When Sc3GeS2 (Immm) is calculated with DFT-r2SCAN, the vibrational Helmholtz free energy at 50 K is 40 meV per atom, the vibrational Helmholtz free energy at 100 K is 38 meV per atom, the vibrational Helmholtz free energy at 200 K is 25 meV per atom, the vibrational Helmholtz free energy at 298 K is 2 meV per atom, the vibrational Helmholtz free energy at 600 K is -110 meV per atom and the vibrational Helmholtz free energy at 1000 K is -317 meV per atom.
When K3SbSe4 (R3c) is calculated with r2SCAN+rVV10, the vibrational Helmholtz free energy at 50 K is 21 meV per atom, the vibrational Helmholtz free energy at 100 K is 13 meV per atom, the vibrational Helmholtz free energy at 200 K is -15 meV per atom, the vibrational Helmholtz free energy at 298 K is -54 meV per atom, the vibrational Helmholtz free energy at 600 K is -220 meV per atom and the vibrational Helmholtz free energy at 1000 K is -500 meV per atom.
We ran DFT-r2SCAN on the XPS W 4f signal of cubic WTa (#227) (reference: tungsten, in space group 229) and found that its binding energy with respect to E_F is 30.62 eV, its core-level ΔE_b is -0.78 eV, its initial-state shift is -0.72 eV and its core-hole screening contribution to the binding energy shift is -0.06 eV.
When 1T-TiTe2 (P-3m1) (at 600 K) is calculated with r2SCAN+rVV10, the 100 × F_cubic/F_harmonic at classical thermal displacements is 26, the percentage contribution of four-phonon processes to the scattering of heat-carrying phonons is 8 and the off-diagonal contribution to lattice thermal conductivity in percent is 2.
When hole carriers in trigonal TiGa5Y3O14 (#150) is calculated with HSE06 + spin-orbit coupling, the highest power factor normalised by the relaxation time at 300 K is 9.2 ×10¹⁰ W/(m K² s), the highest power factor normalised by the relaxation time at 600 K is 15 ×10¹⁰ W/(m K² s) and the highest power factor normalised by the relaxation time at 900 K is 19 ×10¹⁰ W/(m K² s).
When Na3TiCl6 (P21/c) is calculated with r2SCAN+U and HSE06, the highest polar LO phonon frequency is 354 1/cm.
When tetragonal cadmium germanium nitride (CdGeN2) (#122) is calculated with DFT-r2SCAN (remark: signs depend on the cell's orientation), the bare electronic contribution to r41 is -0.21 pm/V and the bare electronic contribution to r63 is -0.20 pm/V.
When 4H-tin(IV) selenide (T/K = 600) is calculated with r2SCAN+rVV10, the 50% thermal conductivity accumulation frequency at 100 nm grain size is 60 1/cm and the 90% thermal conductivity accumulation frequency at 100 nm grain size is 121 1/cm.